r2SCAN+rVV10 gives a neutral As atom on Sb's site in clean AlSb(110) surface (1.61 nm² cell) a net Bader charge on the As atom in the outermost atomic layer of -1.89 e, a Bader atomic charge of As in layer 2 of -2.06 e, a q(As) from Bader partitioning, layer 3 of -2.04 e, an As Bader charge (4th atomic layer) of -2.04 e and a Bader charge of As in the fifth subsurface layer of -2.04 e.
r²SCAN predicts that As on O's site in monoclinic ZrO2 (P21/c) (on the 4e site with 3 Zr + 1 O neighbours at a mean 2.21 Å) has a Bader charge on As for defect charge state q = +7 of 2.75 e.
r²SCAN gives an arsenic interstitial defect (As_i) in zirconium silicate (I4_1/amd, tetragonal) a Bader charge on As for defect charge state q = +5 of 2.84 e, a Bader charge on As for defect charge state q = +1 of 0.57 e, a Bader charge on As for defect charge state q = -1 of -0.48 e and a Bader charge on As for defect charge state q = -3 of -1.42 e.